Computed values

When monoclinic Mo₂S₃Se₃Ti in Cm is calculated with HSE06+D3(BJ), the volume is 18 Å^3/atom.